Calculated properties

With PBEsol ΔSCF on HSE06 geometries, we obtain for a Zr atom (bonded to 7 O at 2.12 to 2.36 Å; 1.9 Å from the defect's centre; 2.6 Å into the amorphous ZrO2 from the interface) at an O vacancy (charge 0; 4.2 Å into the amorphous ZrO2 from the interface) in a stack of a-ZrO2 on a-Al2O3 (remark: atoms' shifts narrowly missed their lab check; one small model of the interface; includes a wider rearrangement of the stack) a Zr 3d chemical shift relative to the same atom in the absence of the defect of -1.25 eV, a Zr 3d initial-state shift referenced to the same atom without the defect of -0.59 eV and a final-state (screening) contribution to the Zr 3d binding energy shift relative to the same atom in the defect-free structure of -0.66 eV.